HSE06 on r2SCAN geometries gives an O atom (neighbours In at 2.11 Å (which has 4 O), Zn at 2.12 Å (5 O), In at 2.16 Å (6 O), Zn at 2.19 Å (4 O); 2.54 Å from the defect) at an O vacancy (charge +1; the missing O was bonded to 3 In; nearest metals In at 1.9 Å, In at 2.2 Å, In at 2.9 Å, Zn at 3.1 Å and Zn at 3.2 Å) in amorphous indium-zinc oxide (1:5 In:Zn) (remark: a learned potential made the glass; it may ionize in a larger cell; this form is never the stable one in HSE06) a site-projected s spin magnetisation (PAW sphere) of 0.006 electrons and a p-electron spin moment of the atom within its PAW sphere of 0.059 electrons.
DFT-r2SCAN gives an In atom (neighbours O at 2.07, 2.10, 2.11, 2.21 and 2.41 Å; nearest metal Zn at 3.01 Å; 2.28 Å from the defect) at an O vacancy (charge +1; the missing O was bonded to 4 In; nearest metals In at 1.9 Å, In at 2.2 Å, In at 2.3 Å, In at 2.4 Å and Ga at 3.4 Å) in amorphous 3:1:2 indium-gallium-zinc oxide (remark: a learned potential made the glass; it may ionize in a larger cell) a site-projected s spin magnetisation (PAW sphere) of 0.004 electrons, a p-electron spin moment of the atom within its PAW sphere of 0.002 electrons and an on-site d spin population (PAW sphere) of 0.003 electrons.